According to LAK on r2SCAN geometries, SiC (polytype 4H, P63mc) with 7.6×10²⁰ cm⁻³ of P impurities at 1.56% occupancy of the Si sublattice (uncharged dopants in a regular array, each on a quasi-cubic site next to 4 carbon atoms, r2SCAN lattice as before doping, 3m symmetry at the dopant, SOC ignored) (remark: not checked against measurements; another form is close in energy, and other methods may prefer it) has a free-electron count per dopant of 1.
At the r2SCAN+rVV10 level, the reaction Mo(cht)(CO)3 → Mo(cht)(CO)2* + CO (Mo(cht)(CO)3 = tricarbonyl(cycloheptatriene)molybdenum) at a full inhibitor layer of (dimethylamino)trimethylsilane (bound by SiMe3(NMe2) + H* → SiC3H9* + C2H7N; 2.8 per nm²), less one molecule per cell, on amorphous SiO2 with 4.1 OH per nm² (1.45 nm² cell) (remark: not checked against measurements; from a constrained structure, not a true saddle; one patch of a glass that a learned potential made; the slab has a lower form) shows an E$_{TS}$ relative to the separated reactants of 1.28 eV, an energy barrier with respect to the adsorbed state of 2.03 eV and a shift of the transition-state energy by the inhibitor, inhibited less uninhibited surface, each at its best site of 0.60 eV.
At the ωB97M-V//ωB97X-D3(BJ) level, O atom elimination from SiOF upon gas-phase electron capture to leave the SiF⁻ anion (remark: not checked against measurements) shows a thermodynamic threshold energy at 0 K of 4.85 eV.
According to B3LYP-D4/C-PCM, the third transition state in the aqueous cleavage of the Si-N bond of Si(NH2)2(OH)-NHSiH3 (a cluster model of silicon nitride) by HF2⁻ with NH4⁺ (3 further explicit waters, etchant at 1 mol/L, its parts already together, associative path; at this point: Si-F forms) has a Si-N bond distance (bond to the leaving group) of 1.736 Å, an absolute value of the imaginary frequency of 144 cm⁻¹, a forming Si–F bond distance of 2.505 Å and an angle between the forming bond and the leaving-group bond of 83 °.